Calculated properties

When the nitrogen–nitrogen complex (N_i–N_i) in monoclinic HfO2 (space group P21/c) (charge -2, at a 3-fold site of O, C1 symmetry, atom: the other of the defect's two N, with 1 N and 4 Hf as neighbours) is calculated with r2SCAN, the on-site force constant (stiffest axis, with all other atoms held) is 68.6 eV/Å², the on-site force constant (middle axis, with all other atoms held) is 18.3 eV/Å² and the on-site force constant (softest axis, with all other atoms held) is 11.3 eV/Å². We ran r2SCAN on the fluorine–vacancy complex (F_O–Va_Si) in quartz (SiO2) (space group P3221) (charge +1, C1 symmetry, atom: the defect's F, with 1 Si as neighbours) (remark: further local modes may be missing) and found that its on-site force constant (stiffest axis, with all other atoms held) is 37.4 eV/Å², its on-site force constant (middle axis, with all other atoms held) is 4.13 eV/Å² and its on-site force constant (softest axis, with all other atoms held) is 3.34 eV/Å². We ran r2SCAN on the indium–fluorine complex (In_Si–F_i) in Si (charge 0, C1 but nearly Cs symmetry, atom: the defect's F, with 1 Si and 1 In as neighbours) and found that its on-site force constant (stiffest axis, with all other atoms held) is 29.4 eV/Å², its on-site force constant (middle axis, with all other atoms held) is 2.16 eV/Å² and its on-site force constant (softest axis, with all other atoms held) is 0.86 eV/Å². We ran r2SCAN on the carbon–hydrogen complex (C_i–H_i) in 4H-SiC (4H polytype, charge -1, C1 symmetry, atom: the defect's H, with 1 C as neighbours) (remark: further local modes may be missing) and found that its on-site force constant (stiffest axis, with all other atoms held) is 30.8 eV/Å², its on-site force constant (middle axis, with all other atoms held) is 7.40 eV/Å², its on-site force constant (softest axis, with all other atoms held) is 4.23 eV/Å² and its harmonic zero-point energy with H less that with D is 95 meV. We ran r2SCAN on N on O's site next to interstitial H in InGaZnO4 (space group P2/m) (Ga and Zn ordered in rows, charge 0, Cs symmetry, atom: the defect's H, with 1 N as neighbours) and found that its on-site force constant (stiffest axis, with all other atoms held) is 43.2 eV/Å², its on-site force constant (middle axis, with all other atoms held) is 3.44 eV/Å², its on-site force constant (softest axis, with all other atoms held) is 3.10 eV/Å² and its harmonic zero-point energy with H less that with D is 94 meV. When C on N's site next to C on Si's site in β-Si3N4 (space group P63/m) (charge +2, C1 but nearly Cs symmetry, atom: the defect's C with the shorter distance to its nearest N, with 2 N and 1 C as neighbours) is calculated with r2SCAN, the on-site force constant (stiffest axis, with all other atoms held) is 54.9 eV/Å², the on-site force constant (middle axis, with all other atoms held) is 50.6 eV/Å² and the on-site force constant (softest axis, with all other atoms held) is 19.6 eV/Å². We ran r2SCAN on the chlorine–hydrogen complex (Cl_O–H_i) in corundum (Al2O3) (charge 0, C1 symmetry, atom: the defect's H, with 2 Al as neighbours) and found that its on-site force constant (stiffest axis, with all other atoms held) is 23.5 eV/Å², its on-site force constant (middle axis, with all other atoms held) is 6.21 eV/Å², its on-site force constant (softest axis, with all other atoms held) is 6.10 eV/Å² and its harmonic zero-point energy with H less that with D is 91 meV.